[LAK] intermetallic BaPdSn3 in I4mm, No. 107, r²SCAN geometry: areal ballistic conductance for transport normal to the (001) plane = 0.295 ×10¹⁵ S/m², areal ballistic conductance for transport normal to the (100) plane = 0.406 ×10¹⁵ S/m², areal ballistic conductance for transport normal to the (110) plane = 0.401 ×10¹⁵ S/m², areal ballistic conductance for transport normal to the (101) plane = 0.400 ×10¹⁵ S/m², areal ballistic conductance for transport normal to the (111) plane = 0.398 ×10¹⁵ S/m²
[DFT-HSE06] LaIrP in I41md, r2SCAN structure: areal ballistic conductance for transport normal to the (001) plane = 0.282 ×10¹⁵ S/m², areal ballistic conductance for transport normal to the (100) plane = 0.363 ×10¹⁵ S/m², areal ballistic conductance for transport normal to the (110) plane = 0.428 ×10¹⁵ S/m², areal ballistic conductance for transport normal to the (101) plane = 0.375 ×10¹⁵ S/m², areal ballistic conductance for transport normal to the (111) plane = 0.431 ×10¹⁵ S/m²
[DFT-PBEsol] intermetallic LaRhIn in P-62m, No. 189, r²SCAN geometry: areal ballistic conductance for transport normal to the (0001) plane = 0.522 ×10¹⁵ S/m², areal ballistic conductance for transport normal to the (10-10) plane = 0.360 ×10¹⁵ S/m², areal ballistic conductance for transport normal to the (11-20) plane = 0.363 ×10¹⁵ S/m², areal ballistic conductance for transport normal to the (10-11) plane = 0.510 ×10¹⁵ S/m²
[DFT-HSE06] intermetallic KAu4In6 in P-6m2, No. 187, r²SCAN geometry: areal ballistic conductance for transport normal to the (0001) plane = 0.502 ×10¹⁵ S/m², areal ballistic conductance for transport normal to the (10-10) plane = 0.365 ×10¹⁵ S/m², areal ballistic conductance for transport normal to the (11-20) plane = 0.370 ×10¹⁵ S/m², areal ballistic conductance for transport normal to the (10-11) plane = 0.481 ×10¹⁵ S/m²